Simulation summary

DFT-r2SCAN gives Al3NO3 in R-3m a lattice constant a of 5.617 Å, a lattice constant c of 13.95 Å, a density of 3.735 g/cm³ and a mean distance to the nearest neighbour of 1.849 Å. Experimentally, Al3NO3 (cubic, Fd-3m) has a density of 3.78 g/cm³ (calculated from lattice parameter). DFT-r2SCAN gives L10 iron platinum a lattice constant a of 2.730 Å, a lattice constant c of 3.734 Å, a density of 14.97 g/cm³, a mean distance to the nearest neighbour of 2.686 Å, a shortest distance from Fe to its first shell of neighbours of 2.686 Å and a longest distance from Fe to its first shell of neighbours of 2.730 Å. In experiments on it, a = 2.72, c = 3.72 Å (tetragonal, primitive tetragonal cell, X-ray powder diffraction). In experiments on FePt (tetraferroplatinum, P4/mmm), the density is 15.07 g/cm³.